Simulation summary

IrPd [P4/mmm]
functional: r2SCAN meta-GGA
DOS within ~0.4 eV of E_F: 1.250 states/eV per atom
polarization-averaged intraband plasma energy: 7.766 eV
Drude plasma frequency for light polarized in the basal plane: 7.884 eV
Drude ħω_p (c-axis component): 7.525 eV
mean ρ_0 × λ over crystal directions: 4.937 10⁻¹⁶ Ω m²
in-plane ρ_0 × λ (⊥ c): 4.988 10⁻¹⁶ Ω m²

Hf2Zr3TiC2N4 [Amm2]
functional: DFT (PBEsol)
remark: doubtful: the k-mesh, or the interpolation on it, may be too coarse
DOS within ~0.4 eV of E_F: 0.289 states/eV per atom

Ti2Te2P, atomically thin sheet
functional: r2SCAN meta-GGA
DOS within ~0.4 eV of E_F: 0.386 states/eV per atom

WMoB4 [P-3m1]
functional: DFT (PBEsol)
DOS within ~0.4 eV of E_F: 0.282 states/eV per atom

CrW3C2N2 [Fmm2], under -2.4% of biaxial strain in the (001) plane (on the ordered crystal's own axes)
functional: r2SCAN meta-GGA
DOS within ~0.4 eV of E_F: 0.346 states/eV per atom

TiRuO4 [P-42_1m]
functional: r2SCAN meta-GGA
DOS within ~0.4 eV of E_F: 0.477 states/eV per atom

cubic LuCu5, Cu-site Pt (6-fold site), 1 in 20
functional: rev-vdW-DF2
DOS within ~0.4 eV of E_F: 0.451 states/eV per atom

WMo2 [P-3m1]
functional: BLYP
DOS within ~0.4 eV of E_F: 0.613 states/eV per atom

WMoSi4 [Cmme], neutral N interstitial, 36-atom cell
functional: optB88-vdW
DOS within ~0.4 eV of E_F: 0.154 states/eV per atom

B2 AlPd [Pm-3m], Al-site Y, 1 in 16
functional: vdW-DF-C09
DOS within ~0.4 eV of E_F: 0.306 states/eV per atom

Nb3TiO8 [Cmmm]
functional: DFT (PBE)
DOS within ~0.4 eV of E_F: 0.519 states/eV per atom

SrAl2Si2 [P-3m1], neutral Sr self-interstitial, 30-atom cell
functional: LAK
DOS within ~0.4 eV of E_F: 0.160 states/eV per atom

RhCoAl2 [P4/mmm], neutral Co vacancy, 32-atom cell
functional: r2SCAN meta-GGA
DOS within ~0.4 eV of E_F: 0.257 states/eV per atom
spin polarisation of the electronic states near the Fermi level: 15.01 %
total spin magnetic moment of the cell: 1.387 μB
maximum local spin moment: 0.646 μB

TiVGe2Si2 [F222], neutral V vacancy, 36-atom cell
functional: r2SCAN meta-GGA
DOS within ~0.4 eV of E_F: 0.381 states/eV per atom

FeVN2Cl2 [P-6m2], S substituting for N, 12.5% S
functional: DFT (PBE)
DOS within ~0.4 eV of E_F: 0.292 states/eV per atom
spin polarisation of the electronic states near the Fermi level: -21.55 %
total spin magnetic moment of the cell: 16.2 μB
maximum local spin moment: 3.398 μB

CaAg4Bi2 [R-3m], neutral Ca antisite on the Bi site, 28-atom cell
functional: DFT (PBE)
DOS within ~0.4 eV of E_F: 0.225 states/eV per atom